First-principles data

anatase TiO2 with 3 Ta for Ti and 1 Li for Ti in 16 formula units (lowest arrangement found, stress-free, space group Pmm2) was studied in r2SCAN+rVV10 (remark: not checked against measurements), where its O weight at the valence band maximum (VBM) equals 0.97, its Ti character of the CBM equals 0.89 and its Ta character of the CBM equals 0.08.
Within r2SCAN+rVV10, perovskite BaTiO3 with 1 Ce for Ti in 8 formula units (stress-free, space group R3m) (remark: not checked against measurements) is found to have an O weight at the valence band maximum (VBM) of 0.99 and a Ce character of the CBM of 0.99.
Within r2SCAN+rVV10, TiO2 (anatase, 16 f.u.) with In on 1 of the Ti sites and F on 1 of the O sites (most stable configuration found, fully relaxed cell, orthorhombic Pmm2) (remark: not checked against measurements) is found to have an O weight at the valence band maximum (VBM) of 0.96 and a Ti character of the CBM of 0.98.